With evGW0@PBEsol, we obtain for C₂Cl₄N₃P (Cmcm, No. 63) (under 4 GPa pressure) a calculated minimum direct band gap of 5.713 eV.